the B20 CoSi(001) / one sheet of graphene / B20 CoSi(001) junction, listed from the bottom up, matched at 4:15:4 surface cells, strained by up to 1.5%, each crystal's close-packed rows turned from the last one's by 7° then 7°, taking the sheet's zigzag rows by vdW-DF-cx (remark: the same calculation in r2SCAN missed its lab check; an idealized interface; a lower structure may exist) → work of adhesion (between the graphene and the upper CoSi) 0.48 J/m²
Rh/Ru/Rh trilayer of fcc Rh(111) and hcp Ru(0001), the Ru being 4 atomic planes thick, listed from the bottom up, strained by up to 0.4%, close-packed rows parallel, the two leads twinned by PBEsol (remark: the same calculation in r2SCAN missed its lab check; an idealized interface) → Wad of the Ru/upper Rh interface 5.49 J m⁻²
the hcp Ti(0001) / C54 TiSi2(001) junction, listed from the bottom up, matched at 19:7 surface cells, strained by up to 0.9%, each crystal's close-packed rows turned from the last one's by 11°, with a the shortest axis and c the longest by r²SCAN (remark: this method missed its lab check; an idealized interface) → Wa for TiSi2 over Ti 3.74 J m⁻²
CsCl-type RuAl(110) / 4 atomic planes of bcc Mo(110) / CsCl-type RuAl(110) junction, lowest layer listed first, matched at 2:4:2 surface cells, strain within 3.5%, close-packed rows parallel by r²SCAN (remark: this method missed its lab check; an idealized interface; it has moments that may be an artifact) → Wa(Mo/top RuAl) 5.54 J m⁻²
fcc Cu(111) / Pmmn Cu3Al(100) junction, layers bottom-up, 4:1 surface cells, max. strain 1.1%, close-packed directions parallel by PBEsol (remark: the same calculation in r2SCAN missed its lab check; an idealized interface) → Wa for Cu3Al over Cu 3.19 J m⁻²
hcp Ru(0001) / 4 atomic planes of fcc Ir(111) / hcp Ru(0001) junction, listed bottom to top, strain ≤ 0.4%, close-packed rows parallel by r²SCAN (remark: this method missed its lab check; an idealized interface) → Wad of the Ir/upper Ru interface 5.49 J m⁻²
coincidence interface of Si-terminated NiSi2(111) with N-terminated TiN(111), 7:12 lattice match, 10.9° rotation, strains of -2.8% and -2.8% in TiN by r²SCAN (remark: this method missed its lab check; an idealized interface; a lower structure may exist; the parted face is only metastable) → W_adh 2.26 J m⁻², W_sep for adhesive failure, both faces keeping their interfacial atoms 2.69 J m⁻²
bcc Mo(110) / one sheet of graphene / fcc Cu(111) junction, layers from the bottom up, 7:9:9 surface unit cells, at most 2.4% strain, close-packed rows turned 6° then 0° layer by layer, zigzag rows for the sheet by vdW-DF-cx (remark: the same calculation in r2SCAN missed its lab check; an idealized interface) → work of adhesion (between the lower Mo and the graphene) 1.68 J/m², work of adhesion (between the graphene and the upper Cu) 0.63 J/m²